Simulation summary

According to r2SCAN+rVV10, AlMnLa$_3$Se$_7$ (No. 173) has a theoretical minimum vertical gap between the valence and conduction bands of 2.04 eV. According to r2SCAN+rVV10, Bi2SeSI2 (Pm) has a theoretical minimum vertical gap between the valence and conduction bands of 1.90 eV and a theoretical E$_g$^SOC of 0.87 eV. According to HSE, Co3TeO6 (C2/c) has a theoretical minimum vertical gap between the valence and conduction bands of 2.78 eV and a theoretical E$_g$^SOC of 2.78 eV. According to r²SCAN, Np$_2$SrS$_5$ (No. 14) has a theoretical minimum vertical gap between the valence and conduction bands of 0.52 eV and a theoretical E$_g$^SOC of 0.53 eV. At the HSE level, Cu$_2$SrO$_3$ (No. 65) shows a theoretical minimum vertical gap between the valence and conduction bands of 3.52 eV. At the HSE level, TiLiKN$_2$ (No. 12) shows a theoretical minimum vertical gap between the valence and conduction bands of 3.36 eV and a theoretical E$_g$^SOC of 2.99 eV. Experiment gives MgCl2 (R-3m) a band gap of 9.2 eV. At the HSE level, CdI2-type MgCl$_2$ shows a theoretical minimum vertical gap between the valence and conduction bands of 6.95 eV and a theoretical E$_g$^SOC of 6.94 eV. Experimentally, ZnTe0.5Se0.5 (alloy, F-43m) has a band gap of 2.12 eV. According to GW (G0W0@r2SCAN), ordered ZnTe$_{0.5}$Se$_{0.5}$ (No. 160) has a theoretical minimum vertical gap between the valence and conduction bands of 1.88 eV, a quasiparticle weight at the valence band maximum of 0.78, a quasiparticle renormalization factor Z at the CBM of 0.80, a theoretical E$_g$^SOC of 1.63 eV and a theoretical lowest direct bandgap including spin-orbit interaction of 1.63 eV.